Simulation summary

crystal; system; functional; boron-11 quadrupole coupling constant (QCC) [MHz]; net spin within the atom's Voronoi cell [electrons]
c-BN; Cr replacing B, charge +1, spin 1, about Td symmetry, nucleus: B with 4 N at 1.56 to 1.57 Å, 4.43 Å from the atom with the most spin, mean of 12 alike; HSE06; 0.17; 0.000